Computed values

- MoSeTe (Pm), +1.5% uniaxial deformation along [001]: DFT-LDA computed electronic band gap 0.8 eV
- Re2Se3Te (P3m1): PBE+D3(BJ) formation energy per atom 0.0 eV atom⁻¹
- CoAgSn8 (C222): MACE-MPA-0 (machine-learned potential) formation energy per atom 0.0 eV atom⁻¹
- CaTa2O6 (P4_2/mnm): SevenNet-0 (machine-learned potential) B0 172 GPa
- CTiO4 (Cmmm): HSE06 hybrid DFT computed minimum direct band gap 1.038 eV
- YAgSi (P-62m): DFT (PBEsol) computed electronic band gap 0.0 eV
- InGaNAs (R3m), under biaxial strain of +2% in the (11-20) plane: revPBE cell volume per atom 21 Å³/atom
- Zr4CoAu (I422): MACE-MPA-0 (machine-learned potential) formation energy per atom -0.3 eV atom⁻¹